DFT results

formula; functional; remark; segregation energy from its most stable site in bulk Ru (negative if bound) [eV]
Hf diffusion along the symmetric tilt grain boundary of hcp Ru with boundary plane (11-22) and tilt axis [1-100]; RPBE; the same calculation in r2SCAN missed its lab check; -0.52